Calculated properties

Calculations on a Zn atom (neighbours O at 1.86, 2.02, 2.11 and 2.18 Å; H at 1.68 Å; nearest metal Zn at 2.71 Å; 1.68 Å from the defect) at interstitial H (charge 0; as H on metal; nearest metals Zn at 1.7 Å, Zn at 1.7 Å, Zn at 2.6 Å, Zn at 2.7 Å and Zn at 3.0 Å) in non-crystalline InGaZnO₄ formed by cooling at 270 kelvin per picosecond with r²SCAN (remark: a learned potential made the glass; the isotropic part lacks core polarization; this form is never the stable one in HSE06) yield an a_iso(⁶⁷Zn) of -2.3 MHz, a ⁶⁷Zn hyperfine principal value (smallest in magnitude) of -1.5 MHz, a ⁶⁷Zn hyperfine tensor eigenvalue of second-largest magnitude of 13.0 MHz and a ⁶⁷Zn hyperfine coupling A_zz (largest-magnitude principal value) of -18.6 MHz.